Sc2SnO5 [Amm2] was studied in r²SCAN, where its static relative permittivity equals 12. Ba2ZnO3 [C2/c] was studied in HSE06, where its static relative permittivity equals 20. Within r²SCAN+U, with HSE06's ε∞, Ca2TaMoO6 [P21/m] is found to have a static relative permittivity of 26. (CH8N5)(C4N5) [P21] was studied in r²SCAN, where its static relative permittivity equals 4.